First-principles data

We ran HSE06 on r2SCAN+rVV10 geometries on (Si_Hf, V_O) defect pair at the 180° domain wall parallel to (100) in the polar orthorhombic Pca2₁ phase of Hf0.5Zr0.5O2 (tetragonal-reversing, in-register wall, planar cation ordering alternating along c, q=0, defect at (0, 0, 0) and (0.25, -0.25, 0.25) in non-polar parent coordinates, O(3-fold) site, wall area per defect 51 Å², cross-plane O path for wall motion) (remark: not checked against measurements; the defect partly reverses its neighbours; the wall slides freely from some places; an upper bound) and found that its highest overall energy barrier for domain-wall motion past the defect in the easier direction is 1.235 eV and its overall migration barrier of the domain wall past the defect in the harder direction is 1.497 eV.

When substitutional Si_Hf defect at the (010) 180° domain wall of Pca2_1 HfO2 (same tetragonal pattern either side, aligned polar layers, biaxial strain of -2% across the polar axis, charge state 0, defect position (0, 0, 0) relative to the non-polar parent cell, one defect per 52 Å² of wall, wall stepping with oxygen held in its cation tetrahedron) is calculated with PBEsol on r2SCAN+rVV10 geometries (remark: not checked against measurements; the wall slides freely from some places; a well on the path isn't counted), the highest overall energy barrier for domain-wall motion past the defect in the easier direction is 0.770 eV and the overall migration barrier of the domain wall past the defect in the harder direction is 0.772 eV.